Simulation summary

Crystal  Symmetry  Case  Functional  Remark  Result
La₃YO₆ (145̄0)  R3̄  O termination above LaO  r2SCAN meta-GGA  -  filled surface states above valence top 0.70 eV; empty surface states below conduction bottom 0.90 eV; tensile surface stress averaged over directions 0.3 N/m
delafossite YCuO2  R-3m  (01-12) surface, ending in O over YCu  r2SCAN meta-GGA  -  filled surface states above valence top 0.14 eV; tensile surface stress averaged over directions 0.3 N/m
BeGeN₂ (010)  Pna2₁  BeGeN₂ termination above BeGeN₂  r2SCAN meta-GGA  -  filled surface states above valence top 0.15 eV; empty surface states below conduction bottom 0.95 eV; tensile surface stress averaged over directions -0.8 N/m
K2MnF6  P63mc  (11-20) surface, ending in 2 F over K2MnF2  r2SCAN+U  -  filled surface states above valence top 0.48 eV; tensile surface stress averaged over directions 0.0 N/m
Cs₂KMoF₆ (100)  Fm3̄m  a half-occupied layer of Cs termination above F  r2SCAN+U  -  filled surface states above valence top 0.14 eV; tensile surface stress averaged over directions 0.3 N/m
BaCoO₂ (011̄1)  P3₁21  a half-occupied layer of O termination above a half-occupied layer of Ba, a half-occupied layer of O and Co  r2SCAN+U  -  filled surface states above valence top 0.20 eV; tensile surface stress averaged over directions 0.6 N/m
GaCr(BO₃)₂ (011̄2)  R3̄  a half-occupied layer of B₂O₂ termination above 2 O  r2SCAN+U  -  filled surface states above valence top 0.82 eV; empty surface states below conduction bottom 0.10 eV; tensile surface stress averaged over directions 2.0 N/m
6H-perovskite Ba₃CaSb₂O₉ (100)  -  2 O termination above O  r2SCAN meta-GGA  -  filled surface states above valence top 1.28 eV; empty surface states below conduction bottom 0.78 eV; tensile surface stress averaged over directions 0.0 N/m
mullite-type Al₅O₆(BO₃)  -  (110) surface plane, B termination above O  r2SCAN meta-GGA  -  filled surface states above valence top 1.59 eV; empty surface states below conduction bottom 0.18 eV; tensile surface stress averaged over directions 0.6 N/m
TiNbO₄ (100)  I4₁md  O termination above TiNbO₂  r2SCAN+U  -  filled surface states above valence top 0.39 eV; tensile surface stress averaged over directions 1.0 N/m
SrMnO₃ (strontium manganite)  Pm3̄m  (211) surface plane, a half-occupied layer of O termination above SrMnO  r2SCAN+U  -  filled surface states above valence top 0.46 eV; tensile surface stress averaged over directions -0.9 N/m
TiSn9O20  C2/m  (10-1) surface, ending in 5 O over TiSn9O10  r2SCAN meta-GGA  -  filled surface states above valence top 0.44 eV; empty surface states below conduction bottom 0.15 eV; tensile surface stress averaged over directions 0.7 N/m
PbFCl-type NdSF (101)  -  S termination above F  r2SCAN meta-GGA  4f levels left out  filled surface states above valence top 0.27 eV; tensile surface stress averaged over directions 2.3 N/m
Yb₂(C₂O₄)(HPO₃)₂·4H₂O (011̄)  P1̄  H termination above OH  r2SCAN meta-GGA  -  filled surface states above valence top 0.17 eV; tensile surface stress averaged over directions 0.0 N/m
monazite-type LaAsO4  P21/c  (011) surface, ending in O over O and LaAs  r2SCAN meta-GGA  -  filled surface states above valence top 0.22 eV; tensile surface stress averaged over directions 1.3 N/m
columbite-type MgV2O6  Pbcn  (010) surface, ending in 2 O over 2 O, 2 O and MgV2  r2SCAN meta-GGA  -  filled surface states above valence top 0.17 eV; tensile surface stress averaged over directions -0.9 N/m
BaNpO₂(PO₄)·H₂O (011)  P2₁/c  H (out of OH) termination above O (out of OH), NpO₂ (out of NpO₂H), O, H (out of NpO₂H), H, H (out of OH), O (out of OH) and P  r2SCAN meta-GGA  -  filled surface states above valence top 0.13 eV; tensile surface stress averaged over directions 0.3 N/m
Rb₂AgCl₃ (101)  Pnma  Ag termination above 2 Cl  r2SCAN+rVV10  -  filled surface states above valence top 0.27 eV; tensile surface stress averaged over directions 0.1 N/m
Ca₃Mn₂O₆ (001)  I4/mmm  O termination above Ca  r2SCAN+U  -  filled surface states above valence top 0.36 eV; tensile surface stress averaged over directions 1.6 N/m
CaMg₂F₆ (201̄)  C2/m  F termination above Mg  r2SCAN meta-GGA  -  filled surface states above valence top 0.50 eV; tensile surface stress averaged over directions 0.3 N/m
PdGeF6  R-3  (01-12) surface, ending in F over 2 F  r2SCAN meta-GGA  -  filled surface states above valence top 0.17 eV; empty surface states below conduction bottom 0.63 eV; tensile surface stress averaged over directions 0.4 N/m
orthorhombic gallium ferrite (100)  Pna2₁  O (out of 3 O) termination above 2 O (out of 3 O) and Fe₂Ga₂O₃  r2SCAN+U  -  filled surface states above valence top 0.56 eV; empty surface states below conduction bottom 1.25 eV; tensile surface stress averaged over directions 2.2 N/m
CaNi(CO₃)₂ (011̄2)  R3̄  C termination above O  r2SCAN+U  -  filled surface states above valence top 0.30 eV; empty surface states below conduction bottom 0.13 eV; tensile surface stress averaged over directions 0.6 N/m
Na₅Al₃F₁₄ (001)  P4/mnc  a half-occupied layer of Na termination above F  r2SCAN meta-GGA  -  filled surface states above valence top 0.19 eV; tensile surface stress averaged over directions -0.4 N/m
LiIO4  P21/c  (10-1) surface, ending in half a plane of O over half a plane of O, O, O, I, 2 Li, I, O, O, 2 O, 2 O and O  r2SCAN meta-GGA  -  filled surface states above valence top 0.44 eV; tensile surface stress averaged over directions 0.1 N/m
BaReH₉ (barium nonahydridorhenate)  P6₃/mmc  (101̄2) surface plane, H termination above 2 H and 2 H  r2SCAN meta-GGA  -  filled surface states above valence top 0.24 eV; tensile surface stress averaged over directions 0.5 N/m
Ba₂CoUO₆ (110)  Fm3̄m  a half-occupied layer of O termination above Ba₂CoUO₂  r2SCAN+U  -  filled surface states above valence top 0.37 eV; tensile surface stress averaged over directions 0.1 N/m
KNiGa₂(PO₄)₃·2H₂O (001)  C2/c  O termination above a half-occupied layer of H and OH  r2SCAN+U  -  filled surface states above valence top 1.01 eV; empty surface states below conduction bottom 0.48 eV; tensile surface stress averaged over directions -0.5 N/m
BiCoSeO₆ (101̄0)  P3̄1c  a half-occupied layer of Bi₂O₄ termination above CoSe  r2SCAN+U  -  filled surface states above valence top 0.17 eV; tensile surface stress averaged over directions 0.0 N/m
BaCa₆O(PO₄)₄ (112̄6)  R3̄m  a half-occupied layer of O termination above Ca, O, a half-occupied layer of O and O  r2SCAN meta-GGA  -  filled surface states above valence top 0.13 eV; empty surface states below conduction bottom 0.42 eV; tensile surface stress averaged over directions 0.4 N/m
calcite-type AlBO3  R-3c  (10-14) surface, ending in O over AlBO  r2SCAN meta-GGA  -  filled surface states above valence top 0.53 eV; empty surface states below conduction bottom 0.42 eV; tensile surface stress averaged over directions 2.7 N/m
Cs₂TaCl₆ (110)  Fm3̄m  2 Cl termination above Cs₂TaCl₂  r2SCAN+rVV10  -  filled surface states above valence top 0.14 eV; tensile surface stress averaged over directions 0.1 N/m